1. Ag2AlGaTe4 (I-4), neutral Al vacancy, 32-atom cell, from the pure elements: DFT-PBE (remark: doubtful) defect formation energy 2.61 eV
2. GaAl2As3 (I-4m2), (100) surface, 10.1 Å film: PBE+D3(BJ) ionization potential 5.07 eV
3. wurtzite CdTe (10-10) surface, d_slab = 11.8 Å: DFT (LDA) surface energy 0.31 J/m²
4. ordered Ga0.8Al0.2As0.6Sb0.4 (Cm, No. 8): DFT-PBE volume 26.1 Å³ per atom
5. ordered Zr0.5Hf0.5N (110) surface (P4/mmm, No. 123), d_slab = 11.3 Å: DFT (LDA) calculated band gap 0.00 eV
6. LiGaS2 (I-42d), (110) surface, 8.0 Å film: optB88-vdW (remark: doubtful: it includes the strain energy of another functional's geometry) surface energy 0.67 J/m²
7. Fe2SSe (P4mm), sheet, 4 layers: rev-vdW-DF2 (remark: doubtful) mean distance to the nearest neighbour 2.194 Å, height between the outermost atoms 18.37 Å, mean spacing of the layers 5.251 Å
8. Mn3Fe3Ge2 (Amm2, No. 38): DFT-PBE density of states within about 0.4 eV of the Fermi level 0.895 states/eV per atom, spin polarisation near the Fermi level 9.59 %, largest spin moment on one atom 1.899 μB